DFT results

We ran DFT (PBEsol) on SnTaS2 (R-3m) and found that its net magnetic moment is 0.00 μB per atom.
When hexagonal Ni<sub>3</sub>CaO<sub>6</sub> (P6<sub>3</sub>/m) is calculated with r²SCAN+U+rVV10, the shear modulus is 60 GPa and the Young's modulus is 155 GPa.
We ran r2SCAN meta-GGA on rhombohedral LiSbO<sub>3</sub> (R-3) and found that its density is 5.19 g/cm³ and its energy above competing phases is 30 meV/atom.
We ran r2SCAN meta-GGA on MgRe2N4 (Pbcn) and found that its calculated band gap is 0.46 eV.
We ran r2SCAN meta-GGA on tetragonal MgNdSi<sub>2</sub> (110) (I4<sub>1</sub>/amd) and found that its surface energy is 1.05 J/m².
When a neutral Te vacancy in Mg7Zn2As2Te6 (P-3m1) (Te-rich) is calculated with r²SCAN+rVV10, the formation energy is 3.68 eV.
We ran r2SCAN meta-GGA on Zr4V4Ge3Si (Pm) and found that its density is 6.68 g/cm³, its energy above competing phases is 32 meV/atom, its cohesive energy is 5.55 eV/atom and its states at Fermi level is 0.49 per eV per atom.
When the (110) surface of CsAlSe2 (C2/c) is calculated with r2SCAN meta-GGA, the surface energy is 0.13 J/m².
We ran r2SCAN meta-GGA on tetragonal Mn<sub>4</sub>SiBi<sub>2</sub> (I4/mcm) and found that its bulk modulus is 50 GPa.
We ran r2SCAN meta-GGA on orthorhombic Ti<sub>3</sub>Pb<sub>2</sub>O<sub>8</sub> (Pbam) and found that its net magnetic moment is 0.00 μB per atom.
We ran r2SCAN meta-GGA on orthorhombic InHfSc<sub>3</sub>SrCON (Cmcm) and found that its formation energy is -1.55 eV per atom.
When Cs2C2O4 (Pbam) is calculated with HSE06 hybrid DFT, the calculated least direct gap is 4.96 eV and the calculated band gap with spin-orbit coupling is 4.89 eV.